{"formula": "isolated neutral Sb–Pt diatomic system", "case": "lowest electronic state found, spin-unrestricted", "xc": "scalar-relativistic r²SCAN", "remark": "spin-contaminated, so the true ground state's may differ", "net number of unpaired spins (0.6 Å apart)": 1}
{"formula": "isolated neutral Cl–Nb diatomic system", "case": "lowest electronic state found, spin-unrestricted", "xc": "scalar-relativistic ωB97M-V", "remark": "unlike r2SCAN's", "net number of unpaired spins (0.35 Å apart)": 2, "net number of unpaired spins (1.3 Å apart)": 2, "net number of unpaired spins (1.4 Å apart)": 2, "net number of unpaired spins (1.5 Å apart)": 2, "net number of unpaired spins (1.6 Å apart)": 2, "net number of unpaired spins (1.8 Å apart)": 2}